Simulation summary

[DFT (r2SCAN)] Ga2 La1 Mg3 in No. 65: cell volume per atom = 23 Å³ per atom
[perturbation theory (r2SCAN)] Ga4 Se7 Sr1 in No. 31: electronic contribution to the dielectric constant as entered in AMSET = 6.3
[DFT (r2SCAN)] B1 Ba1 Bi1 S4 in No. 12, (401)-oriented surface: E_surf = 0.2 J m⁻²
[DFT (r2SCAN)] Ga2 Y2 Zn15 in No. 166: shear modulus of elasticity = 61 GPa, Young's modulus = 149 GPa